Calculated properties

HfW7 (space group Im-3m), (310) surface
functional: r2SCAN
surface energy σ: 3.68 J m⁻²